Simulation summary

Crystal  Symmetry  System  Functional  Remark  Result
Pd3Ga7  Im-3m  r2SCAN structure  r2SCAN + spin-orbit coupling + Boltzmann transport with a constant relaxation time  the same calculation in r2SCAN missed its lab check on Hall coefficients for a constant mean free path; the mean Hall coefficient's sign depends on the scattering that is assumed  ordinary low-field Hall coefficient RH at 295 K (negative for electrons) -0.650 ×10⁻¹⁰ m³/C
perovskite AlCTi3  -  r2SCAN structure  HSE06 + Boltzmann transport with a constant mean free path  the same calculation in r2SCAN missed its lab check; the lattice has imaginary phonons at 295 K in one or more functionals  ordinary low-field Hall coefficient RH at 295 K (negative for electrons) 2.40 ×10⁻¹⁰ m³/C
half-Heusler MgPdSb  -  r2SCAN structure  r2SCAN + spin-orbit coupling + Boltzmann transport with a constant relaxation time  the same calculation in r2SCAN missed its lab check on Hall coefficients for a constant mean free path  ordinary low-field Hall coefficient RH at 295 K (negative for electrons) 1.77 ×10⁻¹⁰ m³/C
ullmannite-type PdSbS  P213  r2SCAN structure  r2SCAN + spin-orbit coupling + Boltzmann transport with a constant relaxation time  the same calculation in r2SCAN missed its lab check on Hall coefficients for a constant mean free path; the mean Hall coefficient's sign depends on the scattering that is assumed  ordinary low-field Hall coefficient RH at 295 K (negative for electrons) -11.5 ×10⁻¹⁰ m³/C
CrB-type AlHf  -  r2SCAN structure, axes a < c < b  LAK + Boltzmann transport with a constant mean free path  the same calculation in r2SCAN missed its lab check; so anisotropic that a polycrystal's value can lie far from the mean  295 K ordinary Hall coeff. (low field, B along a, − for electrons, + for holes) 11.9 ×10⁻¹⁰ m³/C; weak-field ordinary Hall coefficient at 295 K with the magnetic field along the b axis 1.18 ×10⁻¹⁰ m³/C; weak-field ordinary Hall constant at 295 K for a c-axis field (positive if hole-like) 2.06 ×10⁻¹⁰ m³/C; ordinary RH at 295 K (low-field limit, directional average, negative if electron-like) 5.04 ×10⁻¹⁰ m³/C
YRe4Si2  P42/mnm  r2SCAN structure  r2SCAN + spin-orbit coupling + Boltzmann transport with a constant mean free path  the same calculation in r2SCAN missed its lab check; so anisotropic that a polycrystal's value can lie far from the mean  295 K ordinary Hall coeff. (low field, B along a, − for electrons, + for holes) 1.11 ×10⁻¹⁰ m³/C; weak-field ordinary Hall constant at 295 K for a c-axis field (positive if hole-like) 0.296 ×10⁻¹⁰ m³/C; ordinary RH at 295 K (low-field limit, directional average, negative if electron-like) 0.839 ×10⁻¹⁰ m³/C
LaPdPb  P-62m  r2SCAN structure  LAK + Boltzmann transport with a constant relaxation time  the same calculation in r2SCAN missed its lab check on Hall coefficients for a constant mean free path; so anisotropic that a polycrystal's value can lie far from the mean  295 K ordinary Hall coeff. (low field, B along a, − for electrons, + for holes) 4.54 ×10⁻¹⁰ m³/C; weak-field ordinary Hall constant at 295 K for a c-axis field (positive if hole-like) -14.0 ×10⁻¹⁰ m³/C; ordinary RH at 295 K (low-field limit, directional average, negative if electron-like) -1.64 ×10⁻¹⁰ m³/C
tetragonal rhodium phosphide (Rh3P2)  P-4m2, #115  r2SCAN structure  LAK + Boltzmann transport with a constant mean free path  the same calculation in r2SCAN missed its lab check; the lattice has imaginary phonons at 295 K in one or more functionals  295 K ordinary Hall coeff. (low field, B along a, − for electrons, + for holes) 1.36 ×10⁻¹⁰ m³/C; weak-field ordinary Hall constant at 295 K for a c-axis field (positive if hole-like) -0.386 ×10⁻¹⁰ m³/C; ordinary RH at 295 K (low-field limit, directional average, negative if electron-like) 0.775 ×10⁻¹⁰ m³/C
gamma-N3Nb4  I4/mmm, #139  r2SCAN structure  LAK + Boltzmann transport with a constant mean free path  the same calculation in r2SCAN missed its lab check; a component's sign depends on the scattering that is assumed  295 K ordinary Hall coeff. (low field, B along a, − for electrons, + for holes) 0.346 ×10⁻¹⁰ m³/C; weak-field ordinary Hall constant at 295 K for a c-axis field (positive if hole-like) -0.199 ×10⁻¹⁰ m³/C; ordinary RH at 295 K (low-field limit, directional average, negative if electron-like) 0.164 ×10⁻¹⁰ m³/C
rhombohedral BaCu2Ga intermetallic  R-3m, #166  r2SCAN structure  r2SCAN + Boltzmann transport with a constant relaxation time  this method missed its lab check on Hall coefficients for a constant mean free path; so anisotropic that a polycrystal's value can lie far from the mean  295 K ordinary Hall coeff. (low field, B along a, − for electrons, + for holes) 0.356 ×10⁻¹⁰ m³/C; weak-field ordinary Hall constant at 295 K for a c-axis field (positive if hole-like) 2.30 ×10⁻¹⁰ m³/C; ordinary RH at 295 K (low-field limit, directional average, negative if electron-like) 1.00 ×10⁻¹⁰ m³/C
tetragonal yttrium iridium silicide (YIrSi3)  I4mm, #107  r2SCAN structure  r2SCAN + spin-orbit coupling + Boltzmann transport with a constant relaxation time  the same calculation in r2SCAN missed its lab check on Hall coefficients for a constant mean free path  295 K ordinary Hall coeff. (low field, B along a, − for electrons, + for holes) -0.142 ×10⁻¹⁰ m³/C; weak-field ordinary Hall constant at 295 K for a c-axis field (positive if hole-like) 0.433 ×10⁻¹⁰ m³/C; ordinary RH at 295 K (low-field limit, directional average, negative if electron-like) 0.049 ×10⁻¹⁰ m³/C
LuZn2  Imma  r2SCAN structure, axes a < b < c  HSE06 + Boltzmann transport with a constant mean free path  the same calculation in r2SCAN missed its lab check  295 K ordinary Hall coeff. (low field, B along a, − for electrons, + for holes) -2.00 ×10⁻¹⁰ m³/C; weak-field ordinary Hall coefficient at 295 K with the magnetic field along the b axis 3.98 ×10⁻¹⁰ m³/C; weak-field ordinary Hall constant at 295 K for a c-axis field (positive if hole-like) 1.80 ×10⁻¹⁰ m³/C; ordinary RH at 295 K (low-field limit, directional average, negative if electron-like) 1.26 ×10⁻¹⁰ m³/C
Nb5N6  P63/mcm  r2SCAN structure  PBEsol + Boltzmann transport with a constant mean free path  the same calculation in r2SCAN missed its lab check; a component's sign depends on the scattering that is assumed  295 K ordinary Hall coeff. (low field, B along a, − for electrons, + for holes) -6.92 ×10⁻¹⁰ m³/C; weak-field ordinary Hall constant at 295 K for a c-axis field (positive if hole-like) 1.06 ×10⁻¹⁰ m³/C; ordinary RH at 295 K (low-field limit, directional average, negative if electron-like) -4.26 ×10⁻¹⁰ m³/C
Heusler Ag2InLi  -  r2SCAN structure  r2SCAN + Boltzmann transport with a constant relaxation time  this method missed its lab check on Hall coefficients for a constant mean free path  ordinary low-field Hall coefficient RH at 295 K (negative for electrons) 0.654 ×10⁻¹⁰ m³/C
cubic Sb  Pm-3m, #221  r2SCAN structure  HSE06 + Boltzmann transport with a constant mean free path  the same calculation in r2SCAN missed its lab check; without dispersion, so weakly bound layers or chains may lie too far apart; the lattice has imaginary phonons at 295 K in one or more functionals  ordinary low-field Hall coefficient RH at 295 K (negative for electrons) 0.161 ×10⁻¹⁰ m³/C
orthorhombic barium palladium boride (BaPd4B)  Pnma, #62  r2SCAN structure, axes b < a < c  LAK + Boltzmann transport with a constant mean free path  the same calculation in r2SCAN missed its lab check; the mean Hall coefficient's sign depends on the scattering that is assumed; so anisotropic that a polycrystal's value can lie far from the mean  295 K ordinary Hall coeff. (low field, B along a, − for electrons, + for holes) 15.8 ×10⁻¹⁰ m³/C; weak-field ordinary Hall coefficient at 295 K with the magnetic field along the b axis -3.51 ×10⁻¹⁰ m³/C; weak-field ordinary Hall constant at 295 K for a c-axis field (positive if hole-like) -8.49 ×10⁻¹⁰ m³/C; ordinary RH at 295 K (low-field limit, directional average, negative if electron-like) 1.26 ×10⁻¹⁰ m³/C
cubic O6RbTe2  Fd-3m, #227  r2SCAN structure  LAK + Boltzmann transport with a constant relaxation time  the same calculation in r2SCAN missed its lab check on Hall coefficients for a constant mean free path; its Fermi surface is small, so slight doping could change this greatly; the mean Hall coefficient's sign depends on the scattering that is assumed  ordinary low-field Hall coefficient RH at 295 K (negative for electrons) -14.6 ×10⁻¹⁰ m³/C
hexagonal zirconium tin nitride (Zr5Sn3N)  P63/mcm, #193  r2SCAN structure  HSE06 + Boltzmann transport with a constant mean free path  the same calculation in r2SCAN missed its lab check  295 K ordinary Hall coeff. (low field, B along a, − for electrons, + for holes) 4.70 ×10⁻¹⁰ m³/C; weak-field ordinary Hall constant at 295 K for a c-axis field (positive if hole-like) 11.4 ×10⁻¹⁰ m³/C; ordinary RH at 295 K (low-field limit, directional average, negative if electron-like) 6.95 ×10⁻¹⁰ m³/C
orthorhombic barium nickel silicide (BaNi2Si2)  Cmcm, #63  r2SCAN structure, axes b < a < c  r2SCAN + spin-orbit coupling + Boltzmann transport with a constant relaxation time  the same calculation in r2SCAN missed its lab check on Hall coefficients for a constant mean free path; the mean Hall coefficient's sign depends on the scattering that is assumed  295 K ordinary Hall coeff. (low field, B along a, − for electrons, + for holes) 1.20 ×10⁻¹⁰ m³/C; weak-field ordinary Hall coefficient at 295 K with the magnetic field along the b axis 7.89 ×10⁻¹⁰ m³/C; weak-field ordinary Hall constant at 295 K for a c-axis field (positive if hole-like) -4.01 ×10⁻¹⁰ m³/C; ordinary RH at 295 K (low-field limit, directional average, negative if electron-like) 1.69 ×10⁻¹⁰ m³/C
antiperovskite Sc3InC  Pm-3m  -  r2SCAN + Boltzmann transport with electron-phonon scattering  this method missed its lab check on Hall coefficients for a constant mean free path; its Fermi surface is small, so slight doping could change this greatly  ordinary low-field Hall coefficient RH at 295 K (negative for electrons) -69.6 ×10⁻¹⁰ m³/C; μ_Hall (T = 295 K, e-ph scattering only) 250 cm²/Vs
tetragonal Sc3MgRu2 intermetallic  P4/mmm, #123  r2SCAN structure  HSE06 + Boltzmann transport with a constant relaxation time  the same calculation in r2SCAN missed its lab check on Hall coefficients for a constant mean free path  295 K ordinary Hall coeff. (low field, B along a, − for electrons, + for holes) 2.90 ×10⁻¹⁰ m³/C; weak-field ordinary Hall constant at 295 K for a c-axis field (positive if hole-like) -0.251 ×10⁻¹⁰ m³/C; ordinary RH at 295 K (low-field limit, directional average, negative if electron-like) 1.85 ×10⁻¹⁰ m³/C
Hf2Rh  Fd-3m  r2SCAN structure  HSE06 + Boltzmann transport with a constant mean free path  the same calculation in r2SCAN missed its lab check; the mean Hall coefficient's sign depends on the scattering that is assumed; may not be converged  ordinary low-field Hall coefficient RH at 295 K (negative for electrons) -0.329 ×10⁻¹⁰ m³/C
tetragonal platinum germanide (Pt3Ge)  I4/mcm, #140  r2SCAN structure  r2SCAN + spin-orbit coupling + Boltzmann transport with a constant relaxation time  the same calculation in r2SCAN missed its lab check on Hall coefficients for a constant mean free path; the lattice has imaginary phonons at 295 K in one or more functionals  295 K ordinary Hall coeff. (low field, B along a, − for electrons, + for holes) -12.5 ×10⁻¹⁰ m³/C; weak-field ordinary Hall constant at 295 K for a c-axis field (positive if hole-like) 5.69 ×10⁻¹⁰ m³/C; ordinary RH at 295 K (low-field limit, directional average, negative if electron-like) -6.44 ×10⁻¹⁰ m³/C
hexagonal rhodium tin boride (Rh6Sn5B2)  P-62m, #189  r2SCAN structure  HSE06 + Boltzmann transport with a constant relaxation time  the same calculation in r2SCAN missed its lab check on Hall coefficients for a constant mean free path  295 K ordinary Hall coeff. (low field, B along a, − for electrons, + for holes) 1.86 ×10⁻¹⁰ m³/C; weak-field ordinary Hall constant at 295 K for a c-axis field (positive if hole-like) -2.75 ×10⁻¹⁰ m³/C; ordinary RH at 295 K (low-field limit, directional average, negative if electron-like) 0.326 ×10⁻¹⁰ m³/C